PET-OMat-S (machine-learned potential) run on CN3NbZr3 (Pmm2) finished: shear modulus (VRH average) = 137.0 GPa, polycrystalline Young's modulus (Hill) = 346.2 GPa, Poisson's ratio (Hill) = 0.263, longitudinal wave velocity of the polycrystalline aggregate = 7.665 km/s, transverse wave speed cT in a polycrystalline solid = 4.347 km/s, Debye temperature ΘD from the average sound velocity = 627.9 K
HSE06 run on ordered In0.5Ga0.25Al0.25Sb0.75As0.25 (P1) finished: ρ_calc = 5.266 g/cm³, avg. NN distance rNN = 2.599 Å, a-axis length = 6.240 Å, b lattice parameter = 6.242 Å, cell length c = 7.598 Å, average bond length from In to its 4 closest atoms = 2.781 Å
PET-OMat-S+D3(BJ) (machine-learned potential) run on CdI2-type HfS2 finished: atomic volume = 21.5 A^3/atom
rVV10 run on AlBiClS4Sb (Cm), on the lattice of BiSbAlS4Br finished: calculated Eg^dir = 1.607 eV
HSE06 run on CuHf3 (P4/mmm) finished: elastic constant C13 = 83.16 GPa, elastic constant C33 = 167.6 GPa, elastic constant C44 = 66.54 GPa, Poisson's ratio (Hill) = 0.277, longitudinal wave velocity of the polycrystalline aggregate = 3.924 km/s, transverse wave speed cT in a polycrystalline solid = 2.180 km/s
r²SCAN run on Ge (P21/m) finished: mean Ge-site bond distance (CN = 4) = 2.465 Å
r²SCAN run on Ca2La2Zn (Cmcm) finished: DOS within ~0.4 eV of EF = 1.069 states/eV per atom, frequency of the highest optical mode at Γ in the computed cell = 170.3 cm^-1, energy of mixing ΔE_mix (reference states: Ca4Zn and La4Zn, both in space group I4/mmm) = 45.10 meV/atom
PBEsol run on ordered Zn0.5Hg0.5S0.25Se0.75 (P3m1) (remark: without LO-TO splitting) finished: highest phonon wavenumber at q = 0 (without LO–TO splitting) = 304 cm^-1
PET-OMAD-S (machine-learned potential) run on LaNi2ScSn2 (P-3m1), at 2 GPa (remark: without LO-TO splitting) finished: highest phonon wavenumber at q = 0 (without LO–TO splitting) = 228 cm^-1
LDA run on Cu2S3Sn (Imm2) (remark: without LO-TO splitting) finished: highest phonon wavenumber at q = 0 (without LO–TO splitting) = 348 cm^-1
PBEsol run on KLiO (P4/nmm) finished: K0 = 40 GPa
PBEsol run on SnSi6C (Pm) (remark: without LO-TO splitting) finished: highest phonon wavenumber at q = 0 (without LO–TO splitting) = 731 cm^-1